Computed values

At the r2SCAN+rVV10 level, DyNiGe2 (Immm) shows an interfacial adhesion work W_adh with Al(111) at the r²SCAN+rVV10 level of 1.99 J m⁻².
According to r2SCAN+rVV10 with HSE06 band edges, the cubic ZnS(110)/TiO2(100) [P4_2/mnm] heterojunction has a band offset VBM(ZnS) − VBM(TiO2) of 1.81 eV and a band offset CBM(ZnS) − CBM(TiO2) of 1.84 eV.